Simulation summary

r2SCAN predicts that Pt2AgZn (R-3m) has an elastic constant C11 of 274 GPa, an elastic constant C12 of 125 GPa, an elastic constant C13 of 135 GPa, an elastic constant C33 of 273 GPa, an elastic constant C44 of 41.7 GPa and an elastic constant C14 of 19.7 GPa.
r2SCAN predicts that AgCuIn (Ima2) has an elastic constant C44 of 44.8 GPa, an elastic constant C55 of 13.8 GPa and an elastic constant C66 of 51.6 GPa.
r2SCAN+rVV10 predicts that La4N2Te3 (C2/m) has an elastic constant C44 of 25.5 GPa, an elastic constant C55 of 23.7 GPa, an elastic constant C66 of 26.7 GPa, an elastic constant C15 of 3.1 GPa, an elastic constant C25 of 5.4 GPa and an elastic constant C35 of 6.6 GPa.
r2SCAN gives As3Ca2Pd4 (I-4m2) an elastic constant C11 of 135 GPa, an elastic constant C12 of 71.8 GPa, an elastic constant C13 of 79.5 GPa, an elastic constant C33 of 156 GPa, an elastic constant C44 of 19.7 GPa and an elastic constant C66 of 23.0 GPa.
r2SCAN predicts that TlV3O8 (P21/m) has an elastic constant C46 of 3.5 GPa.
r2SCAN+rVV10 gives Ba2ScTe5Y (Cmc21) an elastic constant C11 of 59.9 GPa, an elastic constant C12 of 22.6 GPa, an elastic constant C13 of 27.9 GPa, an elastic constant C22 of 82.2 GPa, an elastic constant C23 of 21.9 GPa and an elastic constant C33 of 45.5 GPa.
r2SCAN+U gives MnO2Zn (Pna21) an elastic constant C11 of 173 GPa, an elastic constant C12 of 115 GPa, an elastic constant C13 of 105 GPa, an elastic constant C22 of 180 GPa, an elastic constant C23 of 111 GPa and an elastic constant C33 of 188 GPa.
r2SCAN+rVV10 gives Al2SbP (I-42d) an elastic constant C11 of 110 GPa, an elastic constant C12 of 53.3 GPa, an elastic constant C13 of 54.4 GPa, an elastic constant C33 of 109 GPa, an elastic constant C44 of 52.9 GPa and an elastic constant C66 of 52.1 GPa.
r2SCAN gives TiV8W3 (P3m1) an elastic constant C11 of 350 GPa, an elastic constant C12 of 162 GPa, an elastic constant C13 of 177 GPa, an elastic constant C33 of 298 GPa, an elastic constant C44 of 86.6 GPa and an elastic constant C14 of 0.4 GPa.
r2SCAN+U predicts that AgCoO6Te (Cc) has an elastic constant C11 of 290 GPa, an elastic constant C12 of 114 GPa, an elastic constant C13 of 70.4 GPa, an elastic constant C22 of 252 GPa, an elastic constant C23 of 56.0 GPa and an elastic constant C33 of 131 GPa.
r2SCAN predicts that GaLaSn2 (P4/mmm) has an elastic constant C11 of 99.7 GPa, an elastic constant C12 of 39.5 GPa, an elastic constant C13 of 42.7 GPa, an elastic constant C33 of 94.9 GPa, an elastic constant C44 of 40.9 GPa and an elastic constant C66 of 43.5 GPa.
r2SCAN gives La3Pd2Sn4 (C2/m) an elastic constant C44 of 31.8 GPa, an elastic constant C55 of 21.2 GPa, an elastic constant C66 of 50.2 GPa, an elastic constant C15 of -3.3 GPa, an elastic constant C25 of 5.8 GPa and an elastic constant C35 of -11.5 GPa.
r2SCAN gives GeS6Si2 (C2/c) an elastic constant C11 of 54.4 GPa, an elastic constant C12 of 26.0 GPa, an elastic constant C13 of 16.8 GPa, an elastic constant C22 of 45.8 GPa, an elastic constant C23 of 15.1 GPa and an elastic constant C33 of 45.2 GPa.
r2SCAN+U gives K2Co(HPO3)2·2H2O (C2/m) an elastic constant C46 of 1.3 GPa.
r2SCAN gives Pd5Sn (Cmme) an elastic constant C44 of 78.1 GPa, an elastic constant C55 of 30.7 GPa and an elastic constant C66 of 78.2 GPa.
r2SCAN predicts that CrRh3Zn2 (Cmmm) has an elastic constant C44 of 126 GPa, an elastic constant C55 of 124 GPa and an elastic constant C66 of 52.9 GPa.
r2SCAN+U predicts that dittmarite-type KMnPO4·H2O (remark: elastically unstable) has an elastic constant C44 of 24.3 GPa, an elastic constant C55 of -18.9 GPa and an elastic constant C66 of 10.1 GPa.
r2SCAN predicts that LaAuZn3 (Cmcm) has an elastic constant C44 of 35.1 GPa, an elastic constant C55 of 18.9 GPa and an elastic constant C66 of 17.1 GPa.
r2SCAN predicts that N2SSr2 (C2/c) has an elastic constant C44 of 29.2 GPa, an elastic constant C55 of 35.8 GPa, an elastic constant C66 of 52.1 GPa, an elastic constant C15 of 3.1 GPa, an elastic constant C25 of -8.9 GPa and an elastic constant C35 of 11.0 GPa.
r2SCAN+rVV10 predicts that AgLaSrTe3 (Cmcm) (remark: elastically unstable) has an elastic constant C11 of 77.5 GPa, an elastic constant C12 of 28.8 GPa, an elastic constant C13 of 18.8 GPa, an elastic constant C22 of 57.2 GPa, an elastic constant C23 of 25.2 GPa and an elastic constant C33 of 63.6 GPa.
r2SCAN+U+rVV10 gives F12MnMo2 (P-1) an elastic constant C24 of 4.1 GPa, an elastic constant C25 of 0.1 GPa, an elastic constant C26 of 0.4 GPa, an elastic constant C34 of 2.4 GPa, an elastic constant C35 of -2.6 GPa and an elastic constant C36 of 2.5 GPa.
r2SCAN+rVV10 gives K2P3 (Fmmm) an elastic constant C44 of 10.5 GPa, an elastic constant C55 of 8.5 GPa and an elastic constant C66 of 14.9 GPa.
r2SCAN gives α-PbO2-type GeO2 (Pbcn) an elastic constant C11 of 405 GPa, an elastic constant C12 of 173 GPa, an elastic constant C13 of 176 GPa, an elastic constant C22 of 441 GPa, an elastic constant C23 of 166 GPa and an elastic constant C33 of 494 GPa.
r2SCAN gives Y2AgIn (P4/mmm) an elastic constant C11 of 94.0 GPa, an elastic constant C12 of 48.8 GPa, an elastic constant C13 of 54.8 GPa, an elastic constant C33 of 101 GPa, an elastic constant C44 of 42.6 GPa and an elastic constant C66 of 39.8 GPa.